Computed values

Calculations on the reaction Ta-O + HCl → Ta-Cl + H-O of one molecule with one Ta-O bond in Ta2O5 in non-crystalline form (lowest located in a site search for this bond type) with r²SCAN+rVV10 (remark: this method missed its lab check on reaction energies; a learned potential made the glass; the search is unsure in glasses with a metal; the attacked bond doesn't fully break) yield a ΔE_rxn (vs. free molecule + empty glass, negative = favourable) of -1.11 eV.